First-principles data

Compound  Case  Method  Remark  Distance from O to its nearest bonded Zr neighbour [Å]  Longest O–Zr bond length [Å]  d(O–Hf_ads) [Å]
monoclinic ZrO2(-111) hydroxylated to 4.5 bridged OH groups/nm²  surface O atom (bonded to 3 Zr, and to Hf of the adsorbate; 0.7 Å below the adsorbate-free surface's top heavy atom) beside intact adsorbed HfCl4, coverage 0.75 per nm²  r²SCAN+rVV10  a bond of the surface opens  2.24  2.53  2.09